Calculated properties

crystal, symmetry, theory, remark, ΔH_mix relative to CsW2O6 (Fd-3m) and RbW2O6 (Fd-3m) [meV per atom]
CsRbW4O12, F-43m, DFT-PBEsol, doubtful: the cell and its end members may not have kept one structure, 0.067